Formula	Space group	Theory	Result
Ac2CuOsO8	P-1	r2SCAN	modulus of the Cu atomic spin moment with SO coupling 0.35 μ_B
Cu4ULuSi4	P4/mmm, #123	r2SCAN	modulus of the U atomic spin moment with SO coupling 2.09 μ_B
Co3AgTl2F12	R-3m, #166	r2SCAN+U	modulus of the Co atomic spin moment with SO coupling 3.08 μ_B; total spin moment M_spin with spin–orbit coupling (SOC) 4.00 μB per formula unit
Np5NaS8	I-4, #82	r2SCAN	modulus of the Np atomic spin moment with SO coupling 3.51 μ_B
HfPdF6	P-31c, #163	r2SCAN	modulus of the Pd atomic spin moment with SO coupling 1.46 μ_B
Pu2Ba5O12	P-1, #2	r2SCAN	modulus of the Pu atomic spin moment with SO coupling 1.07 μ_B
Cr3FrS5	C2/m, #12	r2SCAN	modulus of the Cr atomic spin moment with SO coupling 2.74 μ_B; total spin moment M_spin with spin–orbit coupling (SOC) 3.00 μB per formula unit
HfMn3Ba4O12	R-3m, #166	r2SCAN+U	modulus of the Mn atomic spin moment with SO coupling 2.56 μ_B
Hf2Mn3Ga	P63/mmc	r2SCAN	modulus of the Hf atomic spin moment with SO coupling 0.37 μ_B; modulus of the Mn atomic spin moment with SO coupling 3.27 μ_B
CuRa2TeO6	C2/m, #12	r2SCAN+U	modulus of the Cu atomic spin moment with SO coupling 0.68 μ_B
AmCu2Ba2TlO7	Pmm2, #25	r2SCAN	modulus of the Cu atomic spin moment with SO coupling 0.38 μ_B; modulus of the Am atomic spin moment with SO coupling 5.13 μ_B
PbCmV2O8	I-4m2, #119	r2SCAN	magnitude of the Cm spin magnetic moment with spin-orbit coupling 6.09 μ_B; total spin moment M_spin with spin–orbit coupling (SOC) 5.89 μB per formula unit
CrSnSeF2	P4/mmm	r2SCAN	modulus of the Cr atomic spin moment with SO coupling 3.05 μ_B; total spin moment M_spin with spin–orbit coupling (SOC) 4.00 μB per formula unit
Ni2Pt	P-1	r2SCAN	modulus of the Ni atomic spin moment with SO coupling 0.87 μ_B; modulus of the Pt atomic spin moment with SO coupling 0.35 μ_B; total spin moment M_spin with spin–orbit coupling (SOC) 1.93 μB per formula unit
Pt2Mn	I4_1/amd, #141	r2SCAN	modulus of the Mn atomic spin moment with SO coupling 4.04 μ_B
Pu3UBa4O12	P-1, #2	r2SCAN+U	modulus of the U atomic spin moment with SO coupling 0.86 μ_B; total spin moment M_spin with spin–orbit coupling (SOC) 13.48 μB per formula unit
SnCo2RbCl8	R-3, #148	r2SCAN+U+rVV10	modulus of the Co atomic spin moment with SO coupling 2.52 μ_B; modulus of the Sn atomic spin moment with SO coupling 0.23 μ_B; total spin moment M_spin with spin–orbit coupling (SOC) 5.00 μB per formula unit
Ra3Y2Cu2PtO10	C2/m	r2SCAN	modulus of the Cu atomic spin moment with SO coupling 0.61 μ_B
WNb2O7F	Cmmm, #65	r2SCAN+U	modulus of the W atomic spin moment with SO coupling 0.20 μ_B
Na2Sc2NpS6	C2/m	r2SCAN	modulus of the Np atomic spin moment with SO coupling 2.75 μ_B
CrYPoO6	P-31c, #163	r2SCAN	modulus of the Cr atomic spin moment with SO coupling 2.12 μ_B
RhPd2Pt	P63/mmc	r2SCAN	modulus of the Rh atomic spin moment with SO coupling 1.03 μ_B; modulus of the Pd atomic spin moment with SO coupling 0.39 μ_B
TaSnCrO6	P-31c, #163	r2SCAN+U	modulus of the Cr atomic spin moment with SO coupling 2.50 μ_B
MoFe4Ir15	P4/mmm	r2SCAN	modulus of the Fe atomic spin moment with SO coupling 3.24 μ_B